First-principles data

When EuZn2P2 in P-3m1 is calculated with r²SCAN, the magnetic moment at the Eu site is 6.79 μB.
When Zr6Pd2O in P2_1/c is calculated with r²SCAN, the main component Vzz of the EFG tensor at O is -1.91 ×10²¹ V/m², the O-site field-gradient asymmetry parameter is 0.80, the magnitude of the O quadrupole coupling constant is 1.18 MHz and the highest-frequency O NQR line is 0.323 MHz.
When SrAg2SnF8 in P2/m is calculated with r²SCAN, the energy above the convex hull is 55 meV atom⁻¹, the atomization energy per atom is 4.04 eV/atom, the crystallographic density Dx is 5.27 g/cc and the energy of formation including the spin-orbit interaction is -2.552 eV/atom.
When NaBa2YTe4 in P2/m is calculated with HSE06, the computed smallest valence-to-conduction band separation at the same k-point is 1.52 eV, the computed band-gap energy (incl. SOC) is 1.22 eV and the computed lowest direct bandgap including spin-orbit interaction is 1.22 eV.